Calculated properties

Formula, Space group, Case, Theory, Remark, Result
c-silicon, -, "substitutional Ta, off-centre Ta configuration, q = +1, n_def = 1 × 10^20 cm^-3, phonon–electron scattering omitted", HSE06 (partly with r2SCAN force constants) + T-matrix and Boltzmann transport, "the same calculation in r2SCAN missed its lab check on dopants that give free carriers; from a small supercell, whose images affect the defect strongly", kL (T = 200 K) 64.3 W/(m·K); kL (T = 400 K) 40.4 W/(m·K); kL (T = 600 K) 30.9 W/(m·K)
single interstitial Sn atom in a-Al2O3, -, "charge state q = +2, arithmetic mean over cells", r²SCAN, a learned potential made the glass, "Bader charge of Sn in the initial-state minimum before the hop 1.43 e; N↑ − N↓ in the initial state of migration 0 μ_B; d_min(Sn–X), X = any atom, migration initial state 2.06 Å; E_strain(IS) of the amorphous host, migration 3.20 eV"
Sn-doped 3C-SiC (F-43m) with 3.7% of the C sites substituted (1.8×10²¹ cm⁻³), -, "periodically repeated neutral dopants, lattice constants fixed at the undoped r2SCAN values, no SOC", HSE06 on r2SCAN geometries, not checked against measurements, EC(doped) − EC(undoped) with the host cores aligned -0.049 eV; spectral weight retained by the conduction band edge 93 %; atom-projected weight of Sn at the conduction band edge EC 5.2 %
"substrate-free ZrO2 film 8 cation layers thick, cut parallel to the (101) plane of the tetragonal P42/nmc crystal", -, "indexed with a = 3.6 Å, b = 3.6 Å, c = 5.2 Å, coverage of 4 H2O per 45 Å² on each surface", LDA on r2SCAN+rVV10 geometries, the same calculation in r2SCAN+rVV10 missed its lab check, "surface energy (mean of both faces, relative to the crystal and free H2O at 0 K) -0.64 J/m²; ΔE per adsorbed H2O with respect to the clean film (negative when adsorption is favored) -1.457 eV"
HfZrO4, Pc, "vacancy of O, on the O site with 2 Hf + 2 Zr neighbours at a mean 2.19 Å, net spin 1 μB at charge -1 and 0 μB at charge -2", HISS, -, "mass-weighted lattice relaxation ΔQ between the -1 and -2 charge states 2.00 amu^½ Å; max. atomic displacement, -1/-2 0.11 Å"
gaseous MoBr3⁺, -, "triplet, cation of: molybdenum tribromide", ωB97X-D3(BJ), -, minimum center–ligand bond length r(Mo–Br) 2.289 Å; longest Mo–Br distance from the central atom to a ligand 2.307 Å; Br-Mo-Br bond angle (min.) 115 degrees; largest angle subtended at Mo by two Br atoms 129 degrees
ditantalum silicide, I4/mcm, O substituting for Si in an off-center position, PBEsol + defect scattering theory, not checked against measurements; spin-orbit coupling would change it, orientationally averaged specific residual resistivity (dilute limit) 33.2 μΩ cm per at.%
gaseous Ir4F20 in the saturated vapor over solid Ir4F20, -, "hypothetical molecular crystal, P21/c, primitive cell containing 2 f.u., structure prototype: the Rh analog", rev-vdW-DF2, this method missed its lab check on differences between like compounds; melting and decomposition are ignored; the crystal's vibrations may need more k-points; this functional's sublimation energies depend on the pseudopotentials, vapour-phase mole fraction at the temperature where the vapour pressure reaches 1 Torr 1